Compound & Space group & Method & Energy of mixing ΔE_mix (reference states: Ti3Sn and Ti3Pb, both in space group Cmcm) [meV per atom] \\
\hline
intermetallic Ti6SnPb & Amm2 & PET-MAD-S 1.6 (machine-learned potential) & 8.418 \\